Simulation summary

crystal & case & theory & remark & result \\
\hline
HBr-covered Si(100), 6.8 molecules/nm² adsorbed on the clean p(2×2) buckled-dimer reconstruction & 1.18 nm² cell & r²SCAN+rVV10 & a rebuilt layer, which a real surface needn't reach; this method missed its lab check on level shifts & slab VBM vs. vacuum -6.02 eV; absolute conduction band edge energy of the slab (vacuum scale) -4.44 eV \\
amorphous SiO2 with 4.1 OH per nm² & full inhibitor layer of HCOOH (bound by HCOOH + OH* → CHO2* + H2O), 1.45 nm² cell, 4.1 molecules per nm² & r²SCAN+rVV10 & one patch of a glass that a learned potential made; the full layer is unfavourable at 200 °C and 100 Pa; the slab has a lower form & HOMO level of the slab relative to vacuum -7.72 eV; lowest unoccupied state of the slab, referenced to vacuum -2.36 eV \\